Simulation summary

compound  system  method  remark  log10(θ) at adsorption-desorption equilibrium for the intact molecule, 250 °C, reactions ignored
OH-terminated amorphous SiO2 (4.1 OH nm⁻²)  acetone adsorbed, 1.45 nm² supercell, gas pressure 10 Pa  transition-state theory on r2SCAN+rVV10  not checked against measurements; one patch of a glass that a learned potential made; the slab has a lower form  -2.8